Sn2AsF [Pmn2_1]; LDA (remark: doubtful: the gap is so narrow that the bands may be inverted); electron band mass 0.18 mₑ